DFT results

Sr₅CaSn₂O₂ (#139)
functional: HSE
formation energy: -1.57 eV/atom

Ti₂Ge (#129)
functional: r²SCAN
formation energy: -0.65 eV/atom

HfZrIn (P63/mmc)
functional: r²SCAN
formation energy: -0.26 eV/atom

Li₂SiN₂ (#139)
functional: PET-OMat-S (machine-learned potential)
formation energy: -0.43 eV/atom

Si₂CSn (#42)
functional: BEEF-vdW
formation energy: 0.40 eV/atom

Heusler LaAg₂In
functional: GGA-PBEsol
formation energy: -0.38 eV/atom

BaSrZr₂O₆ (#44)
functional: HSE
formation energy: -3.41 eV/atom

Cu₂Sn (#225)
functional: r2SCAN-L
formation energy: 0.26 eV/atom